Computed values

Na₂SnTeO₆ [#14] / r²SCAN / pressure coefficient of the band gap dE_g/dP: 70.8 meV/GPa / calculated dE_g/d ln V: -10.0 eV / calculated V(∂Eg^dir/∂V): -10.0 eV / bulk modulus: 142 GPa
CaBiVO₅ [#2] / r²SCAN / energy above the convex hull: 10 meV atom⁻¹ / E_coh: 5.42 eV/atom / density: 5.35 g/cm³ / formation enthalpy with spin-orbit coupling: -2.456 eV/atom
Mg₃NbFe₈ [#160] / r²SCAN / g(EF): 0.65 per eV per atom
CsYNiCl₆ [#149] / r2SCAN+U+rVV10 / calculated lowest direct bandgap: 3.92 eV
TiTe (titanium(II) telluride) [#109] / r²SCAN / small-sphere absorption in water over the 400–700 nm range: 12 μm²/μm³ / small-sphere absorption in water over the 700–1350 nm range: 6.0 μm²/μm³
BaSrIn₂ [#25] / r²SCAN / magnitude of CQ(Sr): 12.2 MHz / highest pure quadrupole resonance frequency of strontium: 2.02 MHz
KAgThCl₆ [#163] / r2SCAN+SOC / spin splitting ΔEVB: 0.00 meV / coefficient α of the SOC-induced valence-band spin splitting: 0.00 eV Å / CB spin splitting: 0.00 meV / linear spin-splitting coefficient of the conduction band: 0.00 eV Å
α-lithium uranyl phosphate / r²SCAN / energy above the convex hull: 5 meV atom⁻¹ / E_coh: 5.91 eV/atom / density: 5.22 g/cm³ / formation enthalpy with spin-orbit coupling: -2.866 eV/atom
TiRhAu [#63] / r²SCAN / Ti-3d N(EF) per eV per Ti atom: 0.99 / Rh-4d N(EF) per eV per Rh atom: 0.32 / Au-5d N(EF) per eV per Au atom: 0.11
MoH2Br6 [P-1] / r2SCAN+U+rVV10 shifted to the HSE06 gap / n(589 nm) at 36° from c: 2.15 / refractive index for 589 nm light polarised at an angle of 38° to the b-axis: 2.06 / principal refractive index at 589 nm (23° from a): 2.09
La2GaP [Cmcm] / r2SCAN+rVV10 / g(EF): 0.57 per eV per atom
Ca₃Zn₉Si₂ [#71] / r²SCAN / Ca-3d N(EF) per eV per Ca atom: 0.59 / Zn-3d N(EF) per eV per Zn atom: 0.010 / Si-3p N(EF) per eV per Si atom: 0.39